Calculated properties

Formula	Space group	System	Theory	Remark	Result
monoclinic Sr2PbSnO6 (strontium lead tin oxide)	P21/c	12 GPa	HSE06 hybrid DFT	-	volume 12.9 Å³/atom
SnGe5Si2	I-4	-	TASK	-	computed smallest direct gap 1.086 eV
rhombohedral Pb2Ge2STe3	R3m	+1.2% biaxial strain parallel to (0001)	PET-OMat-S (machine-learned potential)	-	lowest optical phonon at the zone centre (negative if imaginary) 18.41 cm⁻¹
orthorhombic MgHg2Te3 (magnesium mercury telluride)	Imm2	2 GPa	DFT (PBEsol)	-	lowest optical phonon at the zone centre (negative if imaginary) 19.12 cm⁻¹
AlPS3Se	P1	-	optB88-vdW	-	formation energy -0.65 eV/atom
monoclinic NaTlS5 (sodium thallium sulfide)	Cm	-	DFT (PBEsol)	-	electron effective mass 0.57 m_e
TaSe2	R-3m	+2% biaxial strain in the (0001) plane	revTPSS	-	density of states within about 0.2 eV of the Fermi level 0.606 states/eV per atom; mean Fermi velocity 4.521 10⁵ m/s
Zr3SSe5	P3m1	+2% biaxial strain in the (0001) plane, other dimensions held	HSE06+D3(BJ)	-	computed smallest direct gap 1.434 eV; energy relative to the unstrained cell 8.845 meV/atom; mean in-plane stress, positive in tension 2.912 GPa
tetragonal Cd2GeSiN4	I-4	in the Zn2GeSiN4 lattice	r2SCAN meta-GGA	-	mean distance to the nearest neighbour 1.809 Å; mean distance from the Cd site to its 4 nearest neighbours 2.131 Å
tetragonal Rb5AuI4 (rubidium gold iodide)	I4/mmm	in the Cs5AuI4 lattice	r²SCAN+D3(BJ)	without LO-TO splitting	highest zone-center phonon 78 cm-1
monoclinic Ti2Zr2N3 (titanium zirconium nitride)	C2/m	-	MACE-MPA-0 (machine-learned potential)	-	lowest optical phonon at the zone centre (negative if imaginary) 129.0 cm⁻¹
monoclinic ordered Rb0.5K0.5O3	C2/m	-	SG4	-	density of states within about 0.2 eV of the Fermi level 1.636 states/eV per atom